First-principles data

compound, case, method, remark, result
amorphous In-Ga-Zn oxide (In:Ga:Zn = 1:1:4), "Zn atom (bonded to 5 O at 1.96 to 2.22 Å), defect-free, quenched sample 3", r²SCAN with semicore states, such values missed their lab check; a learned potential made the glass, ⁶⁷Zn C_Q 17.0 MHz
Ga2O3 with an amorphous structure, "reaction Ga-O + H2O → Ga-OH + H-O of one molecule with one Ga-O bond, one typical bond, r = 1.84 Å, θ(Ga–O–Ga) = 114°/114° to it, nearest neighbors of attacked Ga: 4 O, of leaving O: 3 Ga", PBE0-D3(BJ) on r²SCAN+rVV10 geometries, "barely checked against measurements; a learned potential made the glass; other bonds change too; probably about 0.2 eV too low, to judge by coupled cluster on molecules; the search is unsure in glasses with a metal; the attacked bond doesn't fully break", ΔE‡ (relative to the separated gas molecule and glass) 1.98 eV; transition-state energy above the molecule's lowest state beside the bond 1.44 eV
glassy InGaZnO4, "O atom (bonded to 2 Ga and 1 Zn; 2.96 Å from the defect) at an O vacancy (charge 0; the missing O was bonded to 1 In, 1 Ga and 1 Zn; nearest metals In at 1.6 Å, Ga at 1.7 Å, Zn at 2.2 Å, Zn at 3.0 Å and Ga at 3.6 Å)", r2SCAN meta-GGA, not checked against measurements; a learned potential made the glass; with the core hole its sign may differ, "initial-state O 1s core-level binding energy shift relative to the O average in the defect-free film 0.03 eV; initial-state contribution to the O 1s binding energy shift, referenced to the same atom with no defect present 0.03 eV"
OH-terminated amorphous Al2O3 (7.2 OH nm⁻²), "reaction Mo(CO)6 → Mo(CO)5* + CO at a full inhibitor layer of aniline (bound by aniline + OH* → C6H6N* + H2O; 4.5 per nm²), surface cell area 1.11 nm², p = 10 Pa", transition-state theory on rev-vdW-DF2//r²SCAN+rVV10, "not checked against measurements; from a constrained structure, not a true saddle; one patch of a glass that a learned potential made; the final products' energy is unknown; the slab has a lower form; with estimated vibrations", "log10 of the net rate per site in s⁻¹ at 150 °C, for this reaction in the absence of competing ones -91.6; log10 of the net rate per site in s⁻¹ at 250 °C, for this reaction in the absence of competing ones -74.2; log10 of the net rate per site in s⁻¹ at 350 °C, for this reaction in the absence of competing ones -62.3"
elementary step CHOH* → COH* + H* on the Ni-terminated (100) surface of δ-Ni2Si (axes b < a < c), -, rev-vdW-DF2, this method missed its lab check, activation energy from the adsorbed reactant 0.70 eV
α-cristobalite SiO2(101) with 4.9 single silanols per nm², "Hf atom (in C9H23HfN3; bonded to 3 N, and to 2 O of the surface) of the adsorbed product of the step O-Hf(NEtMe)3* + H → O-Hf(NEtMe)2(NMeCHMe)* + H2 (earlier: Hf(NEtMe)4 binds at O-H and loses NEtMe as HNEtMe), coverage 0.61 per nm²", r²SCAN+rVV10, the product may have lower forms, "length of the shortest hafnium–nitrogen bond 2.02 Å; Hf-N bond length (max) 2.11 Å; d_min(Hf_ads–O_surf) 1.99 Å; d_max(Hf–O_surf) 2.53 Å; height along the surface normal, measured from the adsorbate-free slab's topmost heavy atom 1.4 Å"
WC-type TaN, "vacant tantalum site adjacent to titanium at the tantalum position, ground-state configuration along the migration path", DFT (PBEsol), not checked against measurements, defect relaxation volume -5.5 Å3; on-site magnetic moment of the solute 0.0 μ_B; defect-induced magnetic moment change ΔM 0.0 μ_B
gaseous GaCl3(NMe3)⁺, "doublet, in loosely held pieces, cation of: trichloro(trimethylamine)gallium", ωB97X-D3(BJ), -, stockholder (Hirshfeld) charge on Ga 0.55 e; minimum Hirshfeld charge on a single Cl atom -0.18 e; maximum Hirshfeld partial charge among the Cl atoms -0.11 e; net Hirshfeld spin population at the Ga site 0.00; integrated spin density on each Cl atom (Hirshfeld partitioning) 0.00
reaction NbCp(CO)4* → NbCp(CO)3* + CO* on Si-terminated NbSi2(10-12), -, harmonic transition-state theory on r²SCAN+rVV10//rev-vdW-DF2, the same calculation in rev-vdW-DF2 missed its lab check on barriers, base-10 logarithm of the forward reaction rate constant in s⁻¹ at 200 °C 8.8; base-10 logarithm of the forward reaction rate constant in s⁻¹ at 300 °C 9.6; base-10 logarithm of the forward reaction rate constant in s⁻¹ at 400 °C 10.1; log10 of the reactive uptake coefficient per gas-surface collision at T = 300 °C 0.0
antipolar orthorhombic (Pbca) HfO2 co-doped with 3.12 cat.% Al and 3.12 cat.% Ta, "relaxed lattice parameters and positions (zero stress), one Hf30AlTaO64 SQS, no configurational averaging", DFT-LDA, not checked against measurements, theoretical bandgap (counting any defect levels) 3.69 eV
H at an interstitial site in amorphous Ga-Zn oxide (Ga:Zn = 1:5 at. ratio), "electron chemical potential at the CBM, ½H2 as the reservoir", HSE06 hybrid DFT, "a learned potential made the glass; not checked against measurements; some of its traps are shallow in r2SCAN, and may ionise in a larger cell", "standard deviation of the formation energy over sites, charge state -1 0.28 eV"
gaseous TiCl2(NH2)2, name: diamidodichlorotitanium, PBE0-D3(BJ)//ωB97X-D3(BJ), not checked against measurements, vertical ionisation energy (VIE) 9.71 eV; adiabatic ionization energy (AIE) 8.99 eV; VEA 0.84 eV; adiabatic electron affinity (EA_a) 1.54 eV; vertical photodetachment energy of the anion 2.01 eV